{"compound": "alpha-Al₂O₃", "space_group": "R3̄c", "system": "interstitial Pt, q = 0", "method": "r2SCAN", "remark": "such values missed their lab check, which had only other elements", "Al 2p initial-state CLS (binding-energy scale, perfect-crystal reference) of one atom at a distance of 3.4 Å from the defect centre [eV]": -0.36, "Al 2p initial-state CLS (binding-energy scale, perfect-crystal reference) of one atom at a distance of 4.4 Å from the defect centre [eV]": -0.43, "Al 2p initial-state CLS (binding-energy scale, perfect-crystal reference) of one atom at a distance of 4.6 Å from the defect centre [eV]": 0.33}